Formula; System; Functional; Remark; Segregation energy from a substitutional site in bulk Ru (negative if bound) (most stable site) [eV]
Sb at the (10-12)[1-210] symmetric tilt grain boundary in hcp Ru; one solute atom per 0.69 nm²; r²SCAN; this method missed its lab check; -0.37
interfacial Al at coincident Ru(0001)/w-AlN(000-1) (N-terminated); 1 solute per 0.76 nm², 4:3 surface unit cell match, twist angle 30°, AlN strain 0.5% and 0.5%; RPBE; "not checked against measurements; an idealized interface, with no sites tried inside the AlN"; -0.62
F at the Ru(0001)/Si-terminated 3C-SiC(111) coincidence interface; 1 solute per 0.76 nm², 4:3 surface unit cell match, twist angle 30°, SiC strain 1.4% and 1.4%; RPBE; "not checked against measurements; an idealized interface, with no sites tried inside the SiC"; -2.90